Simulation summary

triclinic C₁₀H₁₄O₄Pt (space group P1̄), -2.4% biaxial (001) strain at constant perpendicular cell length
functional: r²SCAN+D3(BJ)
strain-induced change in total energy: 1.211 meV per atom
⟨σ∥⟩ (tension positive): -1.004 GPa